We ran r2SCAN on a (11-20) slab of Sc2InS (space group R-3m) (5.3 Å slab) and found that its surface energy per unit area is 1.19 J/m^2.
We ran HISS on a (110) slab of SrGa2Al (space group Pnma) (9.1 Å slab) (remark: doubtful: it includes the strain energy of another functional's geometry) and found that its surface energy per unit area is 0.95 J/m^2.
We ran r2SCAN on a (11-20) slab of V2AlN (space group R-3m) (4.3 Å slab) and found that its surface energy per unit area is 2.28 J/m^2.
When a (110) slab of Cd3HgSe4 (space group Pmn2_1) (11.3 Å slab) is calculated with PET-MAD-S 1.6 (machine-learned potential), the surface energy per unit area is 0.28 J/m^2.
We ran HSE06 on a (110) slab of KAs2 (space group C2/m) (13.7 Å slab) and found that its surface energy per unit area is 0.47 J/m^2.
We ran LDA on a (101) slab of Cs2SeF4Cl2 (space group I4/m) (17.4 Å slab) (remark: doubtful: it includes the strain energy of another functional's geometry) and found that its surface energy per unit area is 0.12 J/m^2.
When the (0001) surface of Pt2Te (space group P63/mmc) (8.7 Å film) is calculated with r2SCAN+SOC, the surface energy per unit area is 2.04 J/m^2.
When the (100) surface of UFe2Si2 (space group I4/mmm) (3.9 Å film) is calculated with PET-OMat-S (machine-learned potential), the surface energy per unit area is 1.69 J/m^2.
When a (110) slab of Ta3Au (space group P4/mmm) (4.8 Å slab) is calculated with r2SCAN+rVV10 (remark: doubtful: it includes the strain energy of another functional's geometry), the surface energy per unit area is 2.43 J/m^2.
When a (100) slab of ZnTe (space group P4_2/mnm) (18.5 Å slab) is calculated with HSE06, the surface energy per unit area is 0.16 J/m^2. In experiments on ZnTe (F-43m), the surface energy is 0.56 J/m² ((110) face, fracture energy, fracture experiments).
We ran r2SCAN on a (110) slab of Sc8PdCu2 (space group C2/m) (8.9 Å slab) and found that its surface energy per unit area is 1.54 J/m^2.
When a (100) slab of Ba6Mg2In (space group Fmmm) (12.1 Å slab) is calculated with r2SCAN, the surface energy per unit area is 0.38 J/m^2.
We ran BEEF-vdW on a (100) slab of YRh2GaSi (space group P4/nmm) (8.1 Å slab) (remark: doubtful: it includes the strain energy of another functional's geometry) and found that its surface energy per unit area is 1.48 J/m^2.
We ran MACE-MPA-0 (machine-learned potential) on the (001) surface of FePTe (space group P21/c) (5.5 Å film) and found that its surface energy per unit area is 0.52 J/m^2.
When a (110) slab of Fe2CoPt2Ni (space group P4mm) (3.7 Å slab) is calculated with PET-OMat-S (machine-learned potential), the surface energy per unit area is 2.13 J/m^2.
We ran r2SCAN+SOC on a (110) slab of LiPdH (space group P4/mmm) (21.4 Å slab) (remark: doubtful: it includes the strain energy of another functional's geometry) and found that its surface energy per unit area is 0.97 J/m^2.
We ran BLYP on a (11-20) slab of MoGeO2 (space group R-3m) (8.4 Å slab) (remark: doubtful: it includes the strain energy of another functional's geometry) and found that its surface energy per unit area is 0.50 J/m^2.
When a (001) slab of UAs (space group Fm-3m) (11.4 Å slab) is calculated with r2SCAN+SOC (remark: doubtful: it includes the strain energy of another functional's geometry), the surface energy per unit area is 0.81 J/m^2.
When a (110) slab of V4MnAl (space group P4/mmm) (4.2 Å slab) is calculated with r2SCAN, the surface energy per unit area is 2.49 J/m^2.
When a (11-20) slab of InAl3N2As2 (space group P3m1) (7.3 Å slab) is calculated with HSE06 (remark: doubtful: it includes the strain energy of another functional's geometry), the surface energy per unit area is 0.36 J/m^2.
When a (010) slab of Sc6Se5S (space group C2/m) (11.4 Å slab) is calculated with r2SCAN+D3(BJ), the surface energy per unit area is 1.08 J/m^2.
We ran PET-OMat-S (machine-learned potential) on a (110) slab of MgIrCoAl (space group F-43m) (4.2 Å slab) and found that its surface energy per unit area is 1.52 J/m^2.
When a (10-11) slab of WPd4 (space group R-3m) (7.1 Å slab) is calculated with PET-MAD-S 1.6 (machine-learned potential), the surface energy per unit area is 1.99 J/m^2.
When a (010) slab of double perovskite La2NiRuO6 (11.3 Å slab) is calculated with r2SCAN, the surface energy per unit area is 1.36 J/m^2.